Simulation summary

crystal, system, method, remark, result
low-density amorphous InGaZnO₄ (5.53 g/cm³), O atom (of those within 4 Å) whose 1s level changes most at an O vacancy (charge 0), r²SCAN with half a core hole, such values missed their lab check; a learned potential made the glass; some sites may ionize in a larger cell; some sites include a lasting rearrangement of the glass, "onset energy E_onset of the O K absorption edge at 0.25 Mb (average of 32 site values, 1 eV broadening, calibrated against the measured ZnO peak) 531.80 eV; lower end of the range of oxygen K-edge onsets across 32 sites (defined at 0.25 Mb, 1 eV spectral broadening, energy axis calibrated with the measured ZnO peak) 530.64 eV; 32-site maximum of the O K-shell photoabsorption threshold E_th (0.25 Mb crossing, 1 eV smearing, calibrated to the experimental ZnO peak position) 532.82 eV; 1σ spread in the O K-edge onset energy across 32 sites 0.60 eV; O K-edge absorption onset averaged over the 5 sites bonded to 2 Ga and 1 Zn (0.25 Mb threshold, 1 eV broadening, calibrated to the measured ZnO peak) 532.37 eV; O K-edge absorption onset averaged over the 5 sites bonded to 2 In and 1 Ga (0.25 Mb threshold, 1 eV broadening, calibrated to the measured ZnO peak) 531.32 eV"
amorphous Ga-Zn oxide (Ga:Zn = 1:5), "O atom (neighbours Ga at 1.84 Å (which has 4 O), Zn at 1.98 Å (4 O), Zn at 2.00 Å (4 O)), defect-free, quenched sample 7, 1 eV broadening, energy scale calibrated to ZnO's measured peak", r²SCAN with half a core hole, such values missed their lab check; a learned potential made the glass, O K-edge XANES onset energy at σ = 0.25 Mb 531.88 eV; O K-edge XAS centroid (528–548 eV) 538.86 eV; O K-edge XAS peak position (1st of 2 peaks) 538.3 eV; absorption peak position E_peak at the O K edge (peak 2 of 2) 546.9 eV
amorphous InZnO_x (In/Zn = 2/1), "O atom (neighbours Zn at 1.92 Å (which has 4 O), In at 2.07 Å (5 O), In at 2.10 Å (6 O), In at 2.42 Å (6 O); 1.86 Å from the defect) at an O vacancy (charge +2; the missing O was bonded to 3 In and 1 Zn; nearest metals Zn at 1.9 Å, In at 2.3 Å, In at 2.6 Å, In at 2.7 Å and In at 3.2 Å), 1 eV line broadening, absolute energy scale set by the measured peak of ZnO", r²SCAN with a full core hole, such values missed their lab check; a learned potential made the glass, O K-edge XANES onset energy at σ = 0.25 Mb 531.94 eV; O K-edge XAS centroid (528–548 eV) 538.38 eV; O K-edge XAS peak position (1st of 3 peaks) 533.7 eV; absorption peak position E_peak at the O K edge (peak 2 of 3) 537.5 eV; O K-edge XAS peak energy E_peak (3rd of 3) 544.3 eV
amorphous indium gallium zinc oxide with an atomic ratio of In:Ga:Zn = 1:1:2, "O atom (neighbours Ga at 1.85 Å (which has 5 O), In at 2.10 Å (5 O), In at 2.15 Å (6 O), Zn at 2.38 Å (5 O)), pristine, quenched model 5, 1 eV broadening, energies calibrated against the measured ZnO peak", LAK with a full core hole on r²SCAN geometries, such values missed their lab check; a learned potential made the glass, O K-edge XANES onset energy at σ = 0.25 Mb 532.20 eV; O K-edge XAS centroid (528–548 eV) 538.37 eV; O K-edge XAS peak position (1st of 3 peaks) 534.6 eV; absorption peak position E_peak at the O K edge (peak 2 of 3) 537.1 eV; O K-edge XAS peak energy E_peak (3rd of 3) 539.4 eV
amorphous In-Ga-Zn oxide (In:Ga:Zn = 3:2:1), "O atom (neighbours Ga at 1.85 Å (which has 4 O), In at 2.12 Å (5 O), In at 2.25 Å (6 O)), defect-free, quenched sample 8, 1 eV broadening, energy scale calibrated to ZnO's measured peak", r²SCAN with a full core hole, such values missed their lab check; a learned potential made the glass, O K-edge XANES onset energy at σ = 0.25 Mb 531.69 eV; O K-edge XAS centroid (528–548 eV) 538.05 eV; O K-edge XAS peak position (1st of 3 peaks) 534.0 eV; absorption peak position E_peak at the O K edge (peak 2 of 3) 537.0 eV; O K-edge XAS peak energy E_peak (3rd of 3) 544.6 eV
amorphous In-Zn oxide (In:Zn = 1:2), "O atom (neighbours Zn at 1.88 Å (which has 3 O), In at 2.16 Å (5 O), In at 2.23 Å (6 O), In at 2.51 Å (6 O); 2.62 Å from the defect) at an O vacancy (charge +2; the missing O was bonded to 2 In and 2 Zn; nearest metals In at 2.2 Å, Zn at 2.3 Å, Zn at 2.4 Å, In at 2.6 Å and Zn at 3.4 Å), 1 eV broadening, energy scale calibrated to ZnO's measured peak", r²SCAN with a full core hole, such values missed their lab check; a learned potential made the glass; includes a lasting rearrangement of the glass, O K-edge XANES onset energy at σ = 0.25 Mb 530.96 eV; O K-edge XAS centroid (528–548 eV) 538.40 eV; O K-edge XAS peak position (1st of 3 peaks) 533.1 eV; absorption peak position E_peak at the O K edge (peak 2 of 3) 537.6 eV; O K-edge XAS peak energy E_peak (3rd of 3) 539.1 eV
amorphous indium gallium zinc oxide with an atomic ratio of In:Ga:Zn = 1:3:6, O atom (of those within 4 Å) whose 1s level changes most at an O vacancy (charge +2), LAK with a full core hole on r²SCAN geometries, such values missed their lab check; a learned potential made the glass; some sites aren't minima in HSE06; most sites include a lasting rearrangement of the glass, "O K-edge absorption onset averaged over the 3 sites bonded to 1 Ga and 2 Zn (0.25 Mb threshold, 1 eV broadening, calibrated to the measured ZnO peak) 531.76 eV; O K-edge absorption onset averaged over the 6 sites bonded to 1 Ga and 3 Zn (0.25 Mb threshold, 1 eV broadening, calibrated to the measured ZnO peak) 532.23 eV; mean O K-edge absorption onset over the 4 sites bonded to 1 In, 1 Ga and 1 Zn (cross-section threshold 0.25 Mb, 1 eV broadening, calibrated to the measured ZnO peak) 531.56 eV; mean O K-edge absorption onset over the 7 sites bonded to 1 In, 1 Ga and 2 Zn (cross-section threshold 0.25 Mb, 1 eV broadening, calibrated to the measured ZnO peak) 532.20 eV; O K-edge absorption onset averaged over the 3 sites bonded to 1 In and 3 Zn (0.25 Mb threshold, 1 eV broadening, calibrated to the measured ZnO peak) 531.70 eV; mean O K-edge absorption onset over the 3 sites bonded to 4 Zn (cross-section threshold 0.25 Mb, 1 eV broadening, calibrated to the measured ZnO peak) 531.90 eV"
amorphous In-Ga-Zn oxide (In:Ga:Zn = 2:2:1), "random O atom, defect-free", r²SCAN with half a core hole, such values missed their lab check; a learned potential made the glass, "O K-edge absorption onset averaged over the 4 sites bonded to 3 In and 1 Ga (0.25 Mb threshold, 1 eV broadening, calibrated to the measured ZnO peak) 531.67 eV; O K-edge absorption onset averaged over the 6 sites bonded to 3 In and 1 Zn (0.25 Mb threshold, 1 eV broadening, calibrated to the measured ZnO peak) 531.68 eV; O K-edge absorption onset averaged over the 13 sites bonded to 1 In and 2 Ga (0.25 Mb threshold, 1 eV broadening, calibrated to the measured ZnO peak) 532.36 eV; mean O K-edge absorption onset over the 3 sites bonded to 1 In, 2 Ga and 1 Zn (cross-section threshold 0.25 Mb, 1 eV broadening, calibrated to the measured ZnO peak) 532.55 eV; mean O K-edge absorption onset over the 8 sites bonded to 1 In, 1 Ga and 1 Zn (cross-section threshold 0.25 Mb, 1 eV broadening, calibrated to the measured ZnO peak) 531.71 eV; mean O K-edge absorption onset over the 3 sites bonded to 1 In, 1 Ga and 2 Zn (cross-section threshold 0.25 Mb, 1 eV broadening, calibrated to the measured ZnO peak) 532.43 eV"
amorphous GaZnO_x (Ga/Zn = 2/1), "O atom (neighbours Ga at 1.83 Å (which has 4 O), Ga at 1.87 Å (5 O), Zn at 1.95 Å (4 O)), pristine, quenched model 1, 1 eV broadening, energies calibrated against the measured ZnO peak", LAK with a full core hole on r²SCAN geometries, such values missed their lab check; a learned potential made the glass, O K-edge XANES onset energy at σ = 0.25 Mb 532.63 eV; O K-edge XAS centroid (528–548 eV) 538.48 eV; O K-edge XAS peak position (1st of 2 peaks) 534.8 eV; absorption peak position E_peak at the O K edge (peak 2 of 2) 540.0 eV
amorphous GaZnO_x (Ga/Zn = 5/1), "O atom (neighbours Ga at 1.85 Å (which has 4 O), Ga at 1.87 Å (4 O), Zn at 2.00 Å (4 O)), pristine, quenched model 7, 1 eV broadening, energies calibrated against the measured ZnO peak", r²SCAN with a full core hole, such values missed their lab check; a learned potential made the glass, O K-edge XANES onset energy at σ = 0.25 Mb 532.83 eV; O K-edge XAS centroid (528–548 eV) 538.46 eV; O K-edge XAS peak position (1st of 2 peaks) 535.8 eV; absorption peak position E_peak at the O K edge (peak 2 of 2) 539.1 eV
amorphous indium gallium zinc oxide with an atomic ratio of In:Ga:Zn = 5:1:6, "O atom (neighbours In at 2.03 Å (which has 5 O), In at 2.05 Å (5 O), In at 2.24 Å (6 O)), pristine, quenched model 6, 1 eV broadening, energies calibrated against the measured ZnO peak", LAK with a full core hole on r²SCAN geometries, such values missed their lab check; a learned potential made the glass, O K-edge XANES onset energy at σ = 0.25 Mb 531.07 eV; O K-edge XAS centroid (528–548 eV) 537.93 eV; O K-edge XAS peak position (1st of 3 peaks) 532.6 eV; absorption peak position E_peak at the O K edge (peak 2 of 3) 537.3 eV; O K-edge XAS peak energy E_peak (3rd of 3) 543.3 eV
amorphous indium gallium zinc oxide with an atomic ratio of In:Ga:Zn = 2:1:3, "O atom (of a hydroxyl; neighbours Ga at 1.90 Å (which has 4 O), In at 2.61 Å (6 O); H at 0.984 Å; 0.98 Å from the defect) at interstitial H (charge +1; as a hydroxyl; nearest metals Ga at 2.4 Å, In at 2.6 Å, In at 2.7 Å, In at 2.8 Å and In at 3.1 Å), 1 eV line broadening, absolute energy scale set by the measured peak of ZnO", r²SCAN with a full core hole, such values missed their lab check; a learned potential made the glass, O K-edge XANES onset energy at σ = 0.25 Mb 533.05 eV; O K-edge XAS centroid (528–548 eV) 539.19 eV; O K-edge XAS peak position (1st of 3 peaks) 537.1 eV; absorption peak position E_peak at the O K edge (peak 2 of 3) 539.4 eV; O K-edge XAS peak energy E_peak (3rd of 3) 546.5 eV
amorphous GaZnO_x (Ga/Zn = 1/1), "O atom (neighbours Ga at 1.84 Å (which has 4 O), Zn at 1.93 Å (4 O), Zn at 2.12 Å (4 O), Zn at 2.20 Å (4 O)), pristine, quenched model 8, 1 eV broadening, energies calibrated against the measured ZnO peak", LAK with a full core hole on r²SCAN geometries, such values missed their lab check; a learned potential made the glass, O K-edge XANES onset energy at σ = 0.25 Mb 532.45 eV; O K-edge XAS centroid (528–548 eV) 538.47 eV; O K-edge XAS peak position (1st of 2 peaks) 534.9 eV; absorption peak position E_peak at the O K edge (peak 2 of 2) 544.0 eV
amorphous InGaO_x (In/Ga = 1/2), "O atom (neighbours Ga at 1.83 Å (which has 4 O), Ga at 1.93 Å (5 O), In at 2.11 Å (5 O)), pristine, quenched model 7, 1 eV broadening, energies calibrated against the measured ZnO peak", r²SCAN with a full core hole, such values missed their lab check; a learned potential made the glass, O K-edge XANES onset energy at σ = 0.25 Mb 532.26 eV; O K-edge XAS centroid (528–548 eV) 538.91 eV; O K-edge XAS peak position (1st of 4 peaks) 534.3 eV; absorption peak position E_peak at the O K edge (peak 2 of 4) 537.2 eV; O K-edge XAS peak energy E_peak (3rd of 4) 539.5 eV; energy position of peak 4 of 4 in the O K-edge X-ray absorption near-edge structure 545.3 eV
amorphous indium gallium zinc oxide with an atomic ratio of In:Ga:Zn = 2:3:1, "O atom (neighbours In at 2.08 Å (which has 6 O), In at 2.13 Å (5 O), In at 2.14 Å (6 O)), pristine, quenched model 1, 1 eV broadening, energies calibrated against the measured ZnO peak", LAK with a full core hole on r²SCAN geometries, such values missed their lab check; a learned potential made the glass, O K-edge XANES onset energy at σ = 0.25 Mb 531.11 eV; O K-edge XAS centroid (528–548 eV) 538.25 eV; O K-edge XAS peak position (1st of 2 peaks) 532.5 eV; absorption peak position E_peak at the O K edge (peak 2 of 2) 536.3 eV
amorphous In-Ga-Zn oxide (In:Ga:Zn = 4:2:3), "O atom (neighbours Ga at 1.92 Å (which has 4 O), Zn at 1.94 Å (4 O), Ga at 1.98 Å (5 O), In at 2.63 Å (5 O); 3.35 Å from the defect) at an O vacancy (charge 0; the missing O was bonded to 2 In and 1 Ga; nearest metals Ga at 1.4 Å, In at 1.8 Å, In at 2.3 Å, Zn at 2.7 Å and Zn at 3.4 Å), 1 eV broadening, energy scale calibrated to ZnO's measured peak", r²SCAN with half a core hole, such values missed their lab check; a learned potential made the glass, O K-edge XANES onset energy at σ = 0.25 Mb 532.10 eV; O K-edge XAS centroid (528–548 eV) 538.88 eV; O K-edge XAS peak position (1st of 2 peaks) 534.9 eV; absorption peak position E_peak at the O K edge (peak 2 of 2) 538.4 eV